Computed values

BN (space group F-43m), C on B's site next to O on N's site, charge -1, spin 1/2, about Cs symmetry, nucleus: B with 1 O at 1.52 Å, 2 N at 1.57 Å and 1 C at 1.58 Å, 1.58 Å from the atom with the most spin by r²SCAN on HSE06 geometries (remark: in a test radical the isotropic part was over 25% off the all-electron value) -> ¹¹B isotropic HFCC -17.9 MHz, b(¹¹B) (A∥ = a + 2b) -1.42 MHz
wurtzite aluminum nitride (space group P6_3mc), S–B complex (S_N–B_Al), charge 0, spin 1/2, about Cs symmetry, nucleus: B with 3 N at 1.60 to 1.61 Å, part of the defect and with the most spin by PBEsol on HSE06 geometries (remark: this charge is never the stable one) -> ¹¹B isotropic HFCC 72.1 MHz, b(¹¹B) (A∥ = a + 2b) 29.3 MHz, e²qQ/h for ¹¹B 0.27 MHz, local spin population from Voronoi analysis 0.414 electrons
magnesium oxide (MgO) (space group Fm-3m), Ti–B complex (Ti_Mg–B_Mg), charge +2, spin 1/2, about C1 symmetry, nucleus: B with 3 O at 1.40 Å and 3 Mg at 2.43 Å, part of the defect, 3.67 Å from the atom with the most spin by r²SCAN on HSE06 geometries (remark: in a test radical the isotropic part was over 25% off the all-electron value) -> ¹¹B isotropic HFCC 0.06 MHz, b(¹¹B) (A∥ = a + 2b) 0.50 MHz
hafnon (hafnium silicate), F–B complex (F_O–B_Si), charge +1, spin 1/2, about Cs symmetry, nucleus: B with 3 O at 1.35 to 1.43 Å, part of the defect, 1.43 Å from the atom with the most spin by r²SCAN on HSE06 geometries (remark: in a test radical the isotropic part was over 25% off the all-electron value) -> ¹¹B isotropic HFCC -26.8 MHz, b(¹¹B) (A∥ = a + 2b) 3.39 MHz